Relaxed structures from a DFT study of interstitial Cr at the Frank partial of vacancy type in Si (Fd-3m)

They can include metastable forms and reference structures, such as a clean host or a free molecule. Learned potentials proposed many of the starting structures, and made any amorphous part.

The defect in the dipole's cell (CrSi616, net moment 4 μB), relaxed in r2SCAN:
617
Lattice="21.269 -20.057 -2.2998 19.0102 20.057 1.6686 0 0 15.3992" pbc="T T T"
Si 31.863 -7.08 -0.562
Si 34.038 -6.071 -0.593
Si 34.047 -3.679 -0.616
Si 29.577 -3.191 -0.62
Si 36.274 -2.795 -0.621
Si 22.99 -13.388 -0.361
Si 23.021 -11.037 -0.365
Si 29.712 -10.61 -0.449
Si 25.25 -10.169 -0.394
Si 25.282 -7.812 -0.395
Si 20.738 -7.293 -0.357
Si 27.472 -6.818 -0.435
Si 20.729 -4.988 -0.351
Si 27.5 -4.446 -0.423
Si 22.929 -4.216 -0.361
Si 18.598 -1.136 -0.365
Si 18.429 -17.28 -0.338
Si 20.703 -16.526 -0.346
Si 20.734 -14.176 -0.34
Si 16.199 -13.286 -0.301
Si 16.208 -10.931 -0.292
Si 18.487 -10.327 -0.328
Si 18.5 -8.011 -0.336
Si 14.017 -6.871 -0.292
Si 14.035 -4.539 -0.328
Si 16.341 -4.167 -0.343
Si 22.755 -1.937 -0.29
Si 11.756 -9.698 -0.193
Si 11.727 -7.313 -0.162
Si 24.863 -1.117 -0.217
Si 7.352 -6.042 -0.082
Si 24.848 1.151 -0.133
Si 7.387 -3.627 -0.042
Si 9.658 -2.882 -0.046
Si 2.814 -0.382 0.043
Si 27.129 1.377 0.022
Si 7.309 0.439 0.131
Si 9.545 -0.348 0.244
Si 30.696 0.133 1.098
Si 32.963 -0.492 1.198
Si 30.732 -3.931 1.316
Si 32.924 -2.914 1.315
Si 13.181 -1.364 1.278
Si 39.697 -0.382 1.303
Si 37.449 0.391 1.278
Si 30.722 -6.355 1.363
Si 15.459 -1.138 1.434
Si 30.591 3.253 1.426
Si 32.901 3.728 1.374
Si 32.942 6.126 1.408
Si 26.365 -13.264 1.537
Si 26.392 -10.89 1.525
Si 28.574 -9.897 1.483
Si 28.611 -7.513 1.475
Si 24.12 -7.146 1.539
Si 26.311 -3.879 1.528
Si 15.437 1.126 1.531
Si 28.54 7.409 1.481
Si 28.51 9.783 1.518
Si 21.854 -17.289 1.576
Si 24.113 -16.492 1.569
Si 17.313 -14.12 1.614
Si 24.135 -14.13 1.561
Si 19.59 -13.423 1.59
Si 19.619 -11.083 1.592
Si 21.873 -10.318 1.565
Si 15.117 -10.071 1.642
Si 21.893 -7.985 1.564
Si 15.111 -7.731 1.629
Si 17.401 -7.232 1.593
Si 17.421 -4.936 1.583
Si 24.119 -4.817 1.554
Si 19.639 -4.222 1.577
Si 12.964 -3.65 1.596
Si 19.612 -1.917 1.569
Si 21.754 -1.146 1.63
Si 17.545 1.947 1.606
Si 26.25 4.581 1.647
Si 26.262 6.918 1.617
Si 24.077 10.985 1.617
Si 24.09 13.346 1.626
Si 12.843 -10.611 1.717
Si 26.066 -1.59 1.713
Si 21.714 1.154 1.682
Si 17.36 4.225 1.68
Si 23.948 4.195 1.662
Si 12.774 4.414 1.739
Si 19.559 5.004 1.67
Si 19.547 7.311 1.677
Si 14.991 7.798 1.714
Si 21.784 8.041 1.656
Si 15.023 10.157 1.714
Si 21.797 10.359 1.651
Si 17.249 11.038 1.686
Si 17.277 13.391 1.682
Si 19.532 14.185 1.663
Si 19.559 16.536 1.669
Si 21.832 17.292 1.661
Si 8.407 -6.979 1.828
Si 10.654 -6.359 1.789
Si 10.659 -3.943 1.838
Si 23.858 1.923 1.77
Si 12.801 6.79 1.753
Si 10.566 10.578 1.764
Si 3.972 -3.55 1.911
Si 6.242 -2.798 1.901
Si 3.989 2.799 1.944
Si 10.691 3.141 1.933
Si 6.226 3.657 1.935
Si 6.236 6.049 1.909
Si 8.416 7.045 1.876
Si 6.191 -0.387 2.03
Si 27.733 0.085 1.978
Si 3.953 0.407 1.98
Si 10.565 0.678 2.226
Si 29.715 -0.97 2.869
Cr 29.748 1.6 3.014
Si 12.606 -0.117 3.145
Si 34.072 0.394 3.128
Si 34.057 -3.689 3.238
Si 36.279 -2.796 3.228
Si 36.31 -0.398 3.189
Si 31.861 -7.076 3.294
Si 34.04 -6.077 3.265
Si 29.565 -3.327 3.276
Si 34.016 2.82 3.264
Si 36.288 3.568 3.261
Si 29.712 -10.609 3.403
Si 27.462 -6.85 3.417
Si 27.466 -4.491 3.439
Si 16.456 -1.898 3.38
Si 14.227 1.582 3.45
Si 29.604 4.244 3.38
Si 29.607 6.585 3.434
Si 31.884 7.066 3.354
Si 18.429 -17.279 3.51
Si 20.703 -16.527 3.503
Si 20.734 -14.177 3.51
Si 22.989 -13.392 3.49
Si 16.184 -13.313 3.549
Si 23.018 -11.042 3.486
Si 18.48 -10.336 3.522
Si 25.246 -10.18 3.457
Si 18.497 -8.017 3.515
Si 25.273 -7.827 3.457
Si 20.737 -7.294 3.494
Si 20.731 -4.986 3.499
Si 14.035 -4.537 3.524
Si 16.342 -4.166 3.508
Si 22.933 -4.21 3.489
Si 18.598 -1.135 3.484
Si 18.554 1.164 3.534
Si 25.172 7.783 3.547
Si 25.167 10.127 3.536
Si 27.436 10.696 3.468
Si 16.198 -10.95 3.558
Si 14.018 -6.869 3.56
Si 22.764 -1.927 3.558
Si 24.876 -1.107 3.632
Si 20.697 1.937 3.596
Si 27.33 3.717 3.577
Si 13.975 3.865 3.64
Si 20.653 4.242 3.592
Si 16.164 4.816 3.615
Si 22.868 4.966 3.586
Si 16.159 7.142 3.631
Si 22.885 7.264 3.578
Si 18.384 7.993 3.606
Si 18.401 10.325 3.606
Si 13.882 10.873 3.644
Si 20.653 11.099 3.581
Si 13.909 13.248 3.632
Si 20.678 13.437 3.583
Si 16.132 14.131 3.61
Si 22.954 14.144 3.559
Si 16.153 16.495 3.602
Si 18.409 17.298 3.596
Si 11.756 -9.694 3.662
Si 11.728 -7.31 3.691
Si 24.895 1.164 3.697
Si 11.665 7.482 3.691
Si 11.703 9.869 3.685
Si 7.352 -6.042 3.771
Si 7.387 -3.627 3.809
Si 9.658 -2.881 3.804
Si 9.557 6.316 3.801
Si 2.814 -0.381 3.893
Si 0.566 0.39 3.868
Si 27.194 1.382 3.879
Si 7.362 2.874 3.863
Si 9.546 3.888 3.851
Si 7.309 0.439 3.981
Si 9.545 -0.347 4.094
Si 30.757 0.192 4.879
Si 33.002 -0.471 5.035
Si 13.18 -1.363 5.128
Si 37.449 0.392 5.127
Si 30.73 -6.367 5.235
Si 30.749 -3.952 5.203
Si 32.923 -2.907 5.158
Si 39.696 -0.381 5.153
Si 30.595 3.002 5.182
Si 32.881 3.669 5.203
Si 28.575 -9.897 5.338
Si 28.611 -7.513 5.334
Si 15.459 -1.137 5.284
Si 32.919 6.091 5.259
Si 21.854 -17.289 5.426
Si 24.113 -16.492 5.419
Si 24.136 -14.13 5.412
Si 19.589 -13.425 5.44
Si 26.365 -13.264 5.388
Si 19.617 -11.086 5.442
Si 26.392 -10.889 5.377
Si 21.871 -10.32 5.416
Si 21.891 -7.987 5.415
Si 17.394 -7.24 5.443
Si 24.118 -7.146 5.39
Si 17.418 -4.942 5.432
Si 24.113 -4.817 5.408
Si 19.637 -4.225 5.427
Si 26.302 -3.876 5.388
Si 12.964 -3.649 5.447
Si 19.612 -1.919 5.417
Si 15.437 1.127 5.379
Si 28.532 7.439 5.384
Si 28.506 9.805 5.395
Si 17.311 -14.125 5.465
Si 15.105 -10.089 5.491
Si 15.104 -7.745 5.478
Si 21.756 -1.148 5.479
Si 21.732 1.153 5.518
Si 17.546 1.948 5.454
Si 17.36 4.225 5.529
Si 23.944 4.194 5.512
Si 26.244 4.582 5.504
Si 19.559 5.005 5.52
Si 26.259 6.92 5.468
Si 19.546 7.311 5.527
Si 21.783 8.041 5.507
Si 21.796 10.36 5.501
Si 17.248 11.038 5.536
Si 24.076 10.986 5.469
Si 24.089 13.347 5.477
Si 17.277 13.391 5.532
Si 19.531 14.185 5.513
Si 19.559 16.536 5.519
Si 21.832 17.292 5.511
Si 12.831 -10.637 5.565
Si 10.654 -6.358 5.641
Si 26.072 -1.583 5.561
Si 23.883 1.919 5.61
Si 12.774 4.415 5.589
Si 12.801 6.791 5.604
Si 14.991 7.799 5.564
Si 15.022 10.158 5.565
Si 10.565 10.58 5.618
Si 8.404 -6.972 5.686
Si 10.659 -3.942 5.688
Si 8.416 7.046 5.728
Si 3.972 -3.549 5.762
Si 6.242 -2.796 5.751
Si 3.952 0.407 5.83
Si 3.989 2.799 5.794
Si 10.691 3.142 5.783
Si 6.226 3.657 5.785
Si 6.236 6.05 5.76
Si 6.19 -0.385 5.88
Si 27.689 0.116 5.874
Si 10.565 0.679 6.076
Si 29.715 -0.707 6.783
Si 36.316 -0.399 7.044
Si 12.607 -0.116 6.995
Si 34.079 0.396 6.992
Si 34.04 -6.067 7.116
Si 34.051 -3.672 7.093
Si 29.584 -3.172 7.094
Si 36.28 -2.795 7.079
Si 34.014 2.814 7.114
Si 36.287 3.566 7.108
Si 31.868 -7.084 7.156
Si 16.456 -1.9 7.228
Si 29.602 3.995 7.175
Si 29.614 6.417 7.245
Si 31.862 7.03 7.202
Si 22.991 -13.388 7.34
Si 23.022 -11.036 7.336
Si 29.713 -10.61 7.257
Si 25.251 -10.167 7.306
Si 25.283 -7.809 7.307
Si 20.731 -7.301 7.344
Si 27.474 -6.811 7.268
Si 20.723 -4.994 7.35
Si 27.503 -4.435 7.285
Si 22.923 -4.22 7.342
Si 18.598 -1.137 7.332
Si 14.228 1.582 7.299
Si 27.432 10.707 7.333
Si 18.427 -17.279 7.36
Si 20.702 -16.526 7.353
Si 20.734 -14.176 7.36
Si 16.177 -13.323 7.398
Si 16.192 -10.959 7.407
Si 18.474 -10.343 7.372
Si 18.491 -8.024 7.365
Si 14.015 -6.877 7.408
Si 14.033 -4.543 7.372
Si 16.34 -4.168 7.356
Si 22.754 -1.939 7.408
Si 18.562 1.163 7.377
Si 20.708 1.935 7.435
Si 27.308 3.677 7.425
Si 20.652 4.241 7.442
Si 22.867 4.963 7.438
Si 22.884 7.262 7.429
Si 25.17 7.78 7.399
Si 25.166 10.125 7.388
Si 20.652 11.099 7.431
Si 20.678 13.438 7.433
Si 22.954 14.144 7.41
Si 18.41 17.298 7.447
Si 11.754 -9.708 7.508
Si 11.725 -7.32 7.539
Si 24.863 -1.119 7.48
Si 13.975 3.865 7.489
Si 16.164 4.816 7.464
Si 16.159 7.142 7.481
Si 11.666 7.482 7.542
Si 18.384 7.993 7.456
Si 11.703 9.869 7.538
Si 18.4 10.325 7.457
Si 13.882 10.871 7.498
Si 13.91 13.246 7.488
Si 16.133 14.13 7.461
Si 16.154 16.495 7.453
Si 7.349 -6.034 7.622
Si 24.846 1.148 7.571
Si 7.386 -3.622 7.66
Si 9.658 -2.88 7.654
Si 2.813 -0.381 7.743
Si 0.565 0.391 7.719
Si 27.123 1.381 7.736
Si 7.362 2.874 7.714
Si 9.546 3.888 7.701
Si 9.558 6.316 7.652
Si 7.309 0.44 7.832
Si 9.545 -0.346 7.944
Si 30.732 0.35 8.765
Si 32.964 -0.436 8.89
Si 30.732 -3.903 9.026
Si 32.91 -2.876 9.008
Si 13.181 -1.364 8.976
Si 39.697 -0.381 9.005
Si 37.449 0.392 8.982
Si 30.721 -6.335 9.072
Si 15.46 -1.138 9.132
Si 30.607 2.906 9.055
Si 32.876 3.651 9.061
Si 32.912 6.074 9.108
Si 26.365 -13.261 9.237
Si 26.393 -10.885 9.226
Si 28.575 -9.889 9.185
Si 28.612 -7.501 9.18
Si 24.119 -7.142 9.239
Si 26.308 -3.867 9.232
Si 15.442 1.126 9.225
Si 28.547 7.364 9.196
Si 28.515 9.754 9.225
Si 21.852 -17.288 9.276
Si 24.112 -16.491 9.269
Si 17.309 -14.126 9.315
Si 24.136 -14.128 9.261
Si 19.588 -13.425 9.29
Si 19.617 -11.086 9.292
Si 21.871 -10.319 9.265
Si 15.102 -10.093 9.34
Si 21.892 -7.986 9.264
Si 15.101 -7.748 9.327
Si 17.391 -7.242 9.292
Si 17.414 -4.945 9.282
Si 24.118 -4.815 9.255
Si 19.631 -4.228 9.277
Si 12.964 -3.65 9.295
Si 19.607 -1.922 9.267
Si 21.749 -1.151 9.328
Si 17.552 1.946 9.299
Si 26.261 6.906 9.316
Si 24.074 10.985 9.319
Si 24.089 13.347 9.327
Si 12.829 -10.643 9.414
Si 26.068 -1.578 9.411
Si 21.704 1.149 9.377
Si 17.36 4.223 9.379
Si 23.944 4.185 9.362
Si 12.775 4.414 9.439
Si 26.247 4.57 9.352
Si 19.558 5.003 9.37
Si 19.546 7.31 9.376
Si 14.992 7.798 9.415
Si 21.783 8.04 9.357
Si 15.024 10.156 9.417
Si 21.795 10.359 9.351
Si 17.249 11.038 9.387
Si 17.278 13.391 9.383
Si 19.532 14.186 9.363
Si 19.559 16.536 9.369
Si 21.832 17.292 9.362
Si 8.407 -6.982 9.524
Si 10.653 -6.362 9.488
Si 10.659 -3.944 9.536
Si 23.846 1.914 9.475
Si 12.802 6.789 9.454
Si 10.568 10.575 9.475
Si 3.972 -3.549 9.612
Si 6.241 -2.794 9.601
Si 3.988 2.8 9.645
Si 10.692 3.142 9.633
Si 6.225 3.657 9.636
Si 6.237 6.049 9.611
Si 8.417 7.045 9.579
Si 6.19 -0.384 9.731
Si 27.687 0.124 9.717
Si 3.951 0.408 9.681
Si 10.567 0.679 9.926
Si 29.721 -0.68 10.644
Si 12.61 -0.116 10.844
Si 34.069 0.398 10.847
Si 34.043 -3.66 10.939
Si 29.589 -3.153 10.942
Si 36.276 -2.793 10.929
Si 36.308 -0.397 10.894
Si 31.863 -7.072 10.991
Si 34.036 -6.058 10.962
Si 34.016 2.815 10.973
Si 36.288 3.566 10.962
Si 29.617 3.973 11.039
Si 29.713 -10.607 11.102
Si 27.477 -6.803 11.116
Si 27.507 -4.424 11.131
Si 16.455 -1.9 11.079
Si 14.233 1.581 11.146
Si 29.616 6.4 11.092
Si 31.86 7.023 11.05
Si 18.425 -17.278 11.215
Si 20.701 -16.525 11.204
Si 20.735 -14.175 11.209
Si 22.991 -13.386 11.189
Si 16.177 -13.321 11.249
Si 23.023 -11.034 11.184
Si 18.475 -10.342 11.221
Si 25.252 -10.164 11.155
Si 18.492 -8.023 11.214
Si 25.286 -7.805 11.155
Si 20.731 -7.301 11.193
Si 20.724 -4.994 11.198
Si 14.033 -4.542 11.221
Si 16.339 -4.168 11.206
Si 22.924 -4.22 11.189
Si 18.597 -1.137 11.183
Si 18.549 1.162 11.232
Si 25.173 7.775 11.246
Si 25.168 10.121 11.234
Si 27.436 10.691 11.16
Si 16.192 -10.958 11.257
Si 14.015 -6.874 11.256
Si 22.75 -1.94 11.257
Si 24.857 -1.12 11.329
Si 20.691 1.934 11.294
Si 27.316 3.672 11.277
Si 13.976 3.863 11.339
Si 20.651 4.24 11.291
Si 16.165 4.813 11.314
Si 22.867 4.961 11.286
Si 16.16 7.139 11.331
Si 22.885 7.26 11.277
Si 18.384 7.992 11.306
Si 18.401 10.324 11.306
Si 13.883 10.874 11.348
Si 20.652 11.099 11.281
Si 13.91 13.251 11.338
Si 20.678 13.438 11.283
Si 16.134 14.131 11.312
Si 22.953 14.144 11.26
Si 16.153 16.496 11.305
Si 18.409 17.298 11.297
Si 11.754 -9.705 11.355
Si 11.725 -7.318 11.387
Si 24.838 1.147 11.421
Si 11.668 7.478 11.393
Si 11.707 9.863 11.39
Si 7.352 -6.041 11.465
Si 7.387 -3.627 11.507
Si 9.658 -2.882 11.503
Si 9.559 6.314 11.502
Si 2.813 -0.381 11.594
Si 0.564 0.392 11.57
Si 27.116 1.378 11.582
Si 7.363 2.873 11.564
Si 9.546 3.886 11.551
Si 7.31 0.44 11.681
Si 9.546 -0.348 11.792
Si 30.714 0.344 12.646
Si 32.954 -0.435 12.749
Si 13.181 -1.364 12.826
Si 37.443 0.393 12.833
Si 30.724 -6.344 12.914
Si 30.735 -3.918 12.867
Si 32.907 -2.878 12.863
Si 39.692 -0.381 12.855
Si 30.605 2.91 12.936
Si 32.875 3.654 12.918
Si 28.575 -9.891 13.032
Si 28.612 -7.503 13.026
Si 15.459 -1.138 12.983
Si 32.912 6.077 12.96
Si 28.542 7.39 13.028
Si 21.854 -17.289 13.125
Si 24.113 -16.491 13.118
Si 24.136 -14.129 13.11
Si 19.59 -13.424 13.139
Si 26.365 -13.261 13.086
Si 19.619 -11.084 13.14
Si 26.393 -10.886 13.074
Si 21.873 -10.318 13.114
Si 21.893 -7.985 13.112
Si 17.395 -7.238 13.142
Si 24.12 -7.143 13.087
Si 17.416 -4.941 13.132
Si 24.118 -4.815 13.102
Si 19.635 -4.226 13.126
Si 26.307 -3.87 13.079
Si 12.964 -3.65 13.145
Si 19.609 -1.921 13.118
Si 15.437 1.127 13.08
Si 28.511 9.769 13.064
Si 17.312 -14.121 13.166
Si 15.107 -10.084 13.189
Si 15.105 -7.741 13.176
Si 21.751 -1.15 13.179
Si 21.702 1.15 13.229
Si 17.546 1.946 13.155
Si 17.36 4.224 13.229
Si 23.945 4.187 13.21
Si 26.248 4.57 13.2
Si 19.559 5.004 13.22
Si 26.262 6.907 13.165
Si 19.547 7.31 13.226
Si 21.785 8.04 13.205
Si 21.797 10.359 13.2
Si 17.249 11.038 13.236
Si 24.077 10.984 13.166
Si 24.09 13.346 13.175
Si 17.278 13.39 13.233
Si 19.532 14.186 13.213
Si 19.559 16.536 13.22
Si 21.831 17.293 13.212
Si 12.832 -10.631 13.262
Si 10.654 -6.36 13.337
Si 26.062 -1.582 13.258
Si 23.844 1.915 13.325
Si 12.775 4.411 13.289
Si 12.804 6.786 13.304
Si 14.992 7.796 13.263
Si 15.025 10.155 13.264
Si 10.566 10.582 13.315
Si 8.407 -6.979 13.373
Si 10.659 -3.943 13.386
Si 6.242 -2.798 13.45
Si 8.416 7.047 13.427
Si 3.973 -3.55 13.461
Si 3.953 0.407 13.53
Si 3.989 2.8 13.493
Si 10.692 3.14 13.482
Si 6.226 3.657 13.485
Si 6.236 6.05 13.459
Si 6.191 -0.387 13.58
Si 27.683 0.114 13.559
Si 10.565 0.677 13.775
Si 29.691 -0.748 14.493
Si 36.3 -0.397 14.745
Si 12.607 -0.117 14.694
Si 34.058 0.397 14.707
Si 34.007 2.822 14.834
Si 36.282 3.568 14.816
Si 16.456 -1.898 14.929
Si 29.594 4.059 14.87
Si 29.608 6.452 14.923
Si 31.863 7.04 14.898
Si 14.228 1.58 14.999
Si 27.436 10.696 15.008
Si 18.553 1.163 15.085
Si 20.695 1.936 15.147
Si 27.313 3.678 15.129
Si 20.653 4.242 15.141
Si 22.869 4.964 15.135
Si 22.887 7.263 15.127
Si 25.174 7.779 15.094
Si 25.168 10.124 15.083
Si 20.654 11.098 15.13
Si 20.679 13.437 15.133
Si 22.955 14.144 15.108
Si 18.407 17.298 15.146
Si 13.975 3.863 15.19
Si 16.164 4.814 15.164
Si 16.16 7.14 15.181
Si 11.666 7.48 15.239
Si 18.385 7.992 15.156
Si 11.704 9.867 15.233
Si 18.402 10.324 15.156
Si 13.882 10.872 15.192
Si 13.909 13.248 15.18
Si 16.132 14.131 15.16
Si 16.151 16.496 15.154
Si 9.558 6.315 15.35
Si 0.566 0.391 15.417
Si 7.362 2.873 15.413
Si 9.546 3.886 15.4
